compound	symmetry	case	functional	minimum Se–O interatomic distance in charge state +6 [Å]	Δr(Se) from the lattice site, q = +6 [Å]	minimum Se–O interatomic distance in charge state +4 [Å]	Δr(Se) from the lattice site, q = +4 [Å]	minimum Se–O interatomic distance in charge state +2 [Å]	Δr(Se) from the lattice site, q = +2 [Å]
bixbyite indium sesquioxide	Ia-3, no. 206	Se at the O position (Se_{O})	DD-RSH-CAM	1.66	2.03	1.73	1.86	1.78	0.98